grain boundary diffusion of Mo along the Σ5 (210)[001] symmetric tilt grain boundary in fcc Ir was studied in r2SCAN meta-GGA (remark: this method missed its lab check), where its energy of substitutional Mo relative to the lowest-energy Mo configuration there equals 0.00 eV, its energy of the Mo–vacancy pair on the Ir lattice sites above the Mo ground-state configuration there equals 1.26 eV and its energy of interstitial or interstitialcy Mo above the most favourable Mo configuration there equals 1.92 eV.

Mo diffusion along the coincidence interface of Ir(111) with Ti-terminated TiN(111) (matched at 16:13 surface cells, rotated by 13.9°, TiN strained by 0.8% and 0.8%) was studied in RPBE (remark: the same calculation in r2SCAN missed its lab check; an idealized interface), where its energy of substitutional Mo relative to the lowest-energy Mo configuration there equals 0.00 eV.